Computed values

- Ca2Ba3Ge2N6 (space group C2/m): r²SCAN with the gap of HSE06, with independent particles extinction coefficient κ of the film at a wavelength of 193 nm 1.22, film n at 193 nm 2.28
- GeOS (space group I212121): r²SCAN with the gap of HSE06, with independent particles extinction coefficient κ of the film at a wavelength of 193 nm 1.04, film n at 193 nm 2.24
- Sb3AsO6 (space group P21): r²SCAN with the gap of HSE06, with independent particles extinction coefficient κ of the film at a wavelength of 193 nm 1.01, film n at 193 nm 2.09
- gallium niobium oxide GaNbO4 (space group C2/m): r²SCAN with the gap of HSE06, with independent particles extinction coefficient κ of the film at a wavelength of 193 nm 0.96, film n at 193 nm 2.82
- Hf2Ir4InSn intermetallic (space group P4/mmm): r²SCAN, with independent particles extinction coefficient κ of the film at a wavelength of 193 nm 2.43, film n at 193 nm 1.81, thickness for OD 3 at 193 nm 44 nm
- lithium scandium gallium nitride Li6ScGaN4 (space group I213): r²SCAN with the gap of HSE06, with independent particles extinction coefficient κ of the film at a wavelength of 193 nm 1.57, film n at 193 nm 2.57
- tungsten aluminum boride WAlB (space group Cmcm): r²SCAN+rVV10, with independent particles extinction coefficient κ of the film at a wavelength of 193 nm 2.83, film n at 193 nm 2.22, thickness for OD 3 at 193 nm 36 nm
- lanthanum iridium beryllium silicide LaIr2BeSi (space group I4mm): r²SCAN, with independent particles extinction coefficient κ of the film at a wavelength of 193 nm 1.96, film n at 193 nm 1.95, thickness for OD 3 at 193 nm 54 nm
- HfRuIr2Ga2 intermetallic (space group P-3m1): r²SCAN+rVV10, with independent particles extinction coefficient κ of the film at a wavelength of 193 nm 2.50, film n at 193 nm 2.22, thickness for OD 3 at 193 nm 41 nm
- CaMg8Ag4 (space group I4/mmm): r²SCAN, with independent particles extinction coefficient κ of the film at a wavelength of 193 nm 1.38, film n at 193 nm 0.48
- wurtzite-derived Mg2PN3: r²SCAN with the gap of HSE06, with independent particles extinction coefficient κ of the film at a wavelength of 193 nm 0.19, film n at 193 nm 2.62
- hafnium tantalum arsenide HfTa4As5 (space group I41md): r²SCAN, with independent particles extinction coefficient κ of the film at a wavelength of 193 nm 2.67, film n at 193 nm 2.32, thickness for OD 3 at 193 nm 39 nm
- calcium tungsten boride CaWB4 (space group Pbam): r²SCAN, with independent particles extinction coefficient κ of the film at a wavelength of 193 nm 1.73, film n at 193 nm 2.04, thickness for OD 3 at 193 nm 61 nm
- Re2RuOs (space group P-6m2): r²SCAN, with independent particles extinction coefficient κ of the film at a wavelength of 193 nm 3.14, film n at 193 nm 1.20, thickness for OD 3 at 193 nm 35 nm
- SrZnOTe (space group R3m): r²SCAN with the gap of HSE06, with independent particles extinction coefficient κ of the film at a wavelength of 193 nm 1.73, film n at 193 nm 2.60
- tantalum selenide Ta5Se8 (space group C2/m): r²SCAN+rVV10, with independent particles extinction coefficient κ of the film at a wavelength of 193 nm 2.03, film n at 193 nm 2.25, thickness for OD 3 at 193 nm 51 nm
- Mn2Al3 (space group P4132): r²SCAN, with independent particles extinction coefficient κ of the film at a wavelength of 193 nm 2.64, film n at 193 nm 1.27, thickness for OD 3 at 193 nm 41 nm
- lead molybdenum oxide Pb3MoO6 (space group C2/c): r²SCAN with the gap of HSE06, with independent particles extinction coefficient κ of the film at a wavelength of 193 nm 1.30, film n at 193 nm 2.17
- GeSeS (space group P21/c): r²SCAN with the gap of HSE06, with independent particles extinction coefficient κ of the film at a wavelength of 193 nm 1.67, film n at 193 nm 2.50